DFT results

Task: estimate the r2SCAN result for Al1 Cu2 In1 Se4 (I-4, No. 82).
Answer: κL along the highest-κ direction at 300 K (r2SCAN, BTE) 5.28 W/(m K)

Q: What does r2SCAN give for chalcopyrite BeGeP2 (temperature: 300)?
A: The κL along the highest-κ direction at 300 K (r2SCAN, BTE) is 70.06 W/(m K), the κL (avg., isotopically pure, 300 K, r2SCAN-BTE) is 80.78 W/(m K), the four-phonon (4ph) share of scattering among the phonons responsible for heat transport at 300 K from the Peierls–Boltzmann equation in r2SCAN is 5.4 %, the cutoff MFP giving half of the total lattice thermal conductivity at 300 K by the BTE with the r2SCAN meta-GGA is 519.8 nm, the aa component of the lattice thermal conductivity tensor at 300 K (BTE with r2SCAN force constants) is 66.47 W/(m K) and the BTE-calculated b-direction phonon thermal conductivity κph at 300 K in r2SCAN is 66.47 W/(m K).

Q: What does r2SCAN give for Al4 C1 O4 (Cmc2_1, No. 36)?
A: The κL along the highest-κ direction at 300 K (r2SCAN, BTE) is 59.75 W/(m K).

Q: What does r2SCAN+rVV10 give for As2 Mg2 Se3 Te2 (P-3m1, No. 164) (temperature: 300)?
A: The κL along the highest-κ direction at 300 K (r2SCAN, BTE) is 1.98 W/(m K), the κL (avg., isotopically pure, 300 K, r2SCAN-BTE) is 1.53 W/(m K), the four-phonon (4ph) share of scattering among the phonons responsible for heat transport at 300 K from the Peierls–Boltzmann equation in r2SCAN is 9.7 % and the cutoff MFP giving half of the total lattice thermal conductivity at 300 K by the BTE with the r2SCAN meta-GGA is 11.3 nm.

Task: estimate the r2SCAN result for ordered chalcopyrite ZnSnP2.
Answer: κL along the highest-κ direction at 300 K (r2SCAN, BTE) 38.88 W/(m K)

Task: estimate the r2SCAN+rVV10 result for chalcopyrite BeSnAs2 (I-42d, No. 122) (temperature: 300).
Answer: κL along the highest-κ direction at 300 K (r2SCAN, BTE) 26.26 W/(m K), κL (avg., isotopically pure, 300 K, r2SCAN-BTE) 26.79 W/(m K), four-phonon (4ph) share of scattering among the phonons responsible for heat transport at 300 K from the Peierls–Boltzmann equation in r2SCAN 7.8 %, cutoff MFP giving half of the total lattice thermal conductivity at 300 K by the BTE with the r2SCAN meta-GGA 239.1 nm, aa component of the lattice thermal conductivity tensor at 300 K (BTE with r2SCAN force constants) 26.26 W/(m K) and BTE-calculated b-direction phonon thermal conductivity κph at 300 K in r2SCAN 26.26 W/(m K)

Task: estimate the r2SCAN result for Al2 O7 Si2 (Fdd2, No. 43).
Answer: κL along the highest-κ direction at 300 K (r2SCAN, BTE) 26.20 W/(m K)

Q: What does r2SCAN give for Cs8 Sb4 Sn1 (Fd-3m, No. 227) (temperature: 300)?
A: The κL along the highest-κ direction at 300 K (r2SCAN, BTE) is 0.36 W/(m K), the κL (avg., isotopically pure, 300 K, r2SCAN-BTE) is 0.36 W/(m K), the four-phonon (4ph) share of scattering among the phonons responsible for heat transport at 300 K from the Peierls–Boltzmann equation in r2SCAN is 7.0 %, the cutoff MFP giving half of the total lattice thermal conductivity at 300 K by the BTE with the r2SCAN meta-GGA is 27.0 nm, the aa component of the lattice thermal conductivity tensor at 300 K (BTE with r2SCAN force constants) is 0.36 W/(m K) and the BTE-calculated b-direction phonon thermal conductivity κph at 300 K in r2SCAN is 0.36 W/(m K).